Computed values

formula, system, method, remark, result
N on O's site with added H near the interface of amorphous Al2O3 on β-Ga2O3(-201), 1.1 Å on the β-Ga2O3 side of interface 1, HISS, one site in one model; the passivant doesn't stay bonded at the defect; includes a wider rearrangement of the stack; the same calculation in HSE06 missed its lab check, E(+2/0) − EV(β-Ga2O3) 2.31 eV
vacant oxygen site near the boundary between amorphous SiO2 and the (-201) face of β-phase Ga2O3, "site with 3 Ga nearest neighbours, 0.9 Å into β-Ga2O3 from interface 2", HISS, one site in one model; a metastable level in HSE06; not converged with the cell's size; the same calculation in HSE06 missed its lab check, E(+2/+1) − EV(β-Ga2O3) 3.65 eV